{"compound": "F_Se substitutional impurity in unsupported 2D penta-PdSe2", "method": "r2SCAN+rVV10 + spin-orbit coupling", "remark": "such values missed their lab check", "trap level Et − Ev (+1/0) [eV]": -0.51, "trap depth Ec − Et (+1/0) [eV]": 2.12, "ε(+1/0) vs. vacuum [eV]": -6.12, "trap level Et − Ev (0/-1) [eV]": 1.30, "trap depth Ec − Et (0/-1) [eV]": 0.30, "ε(0/-1) vs. vacuum [eV]": -4.30}
{"compound": "β-Si3N4", "system": "substitutional carbon on the silicon site", "method": "DD-RSH-CAM", "remark": "a charge may not be stable", "trap level Et − Ev (0/-1) [eV]": 4.87, "trap depth Ec − Et (0/-1) [eV]": 2.01, "trap level Et − Ev (-1/-2) [eV]": 4.93, "trap depth Ec − Et (-1/-2) [eV]": 1.95}
{"compound": "β-MoSi2", "space_group": "P6222", "system": "substitutional oxygen on the silicon site", "method": "r2SCAN with HSE06 band edges", "remark": "an unsure finite-size correction; a charge may not be stable; a less sure level; this method missed its lab check", "trap level Et − Ev (-2/-4) [eV]": 0.16, "trap depth Ec − Et (-2/-4) [eV]": 0.38}
{"compound": "alpha-quartz SiO2", "space_group": "P3221", "system": "copper interstitial defect paired with substitutional carbon on the silicon site, in its lowest form at each charge", "method": "HSEsol", "remark": "not checked against measurements", "trap level Et − Ev (+2/+1) [eV]": 1.84, "pressure coefficient of the (+2/+1) charge transition level with respect to the valence band edge [meV/GPa]": -88, "∂(E_CBM − ε(+2/+1))/∂P [meV/GPa]": 192}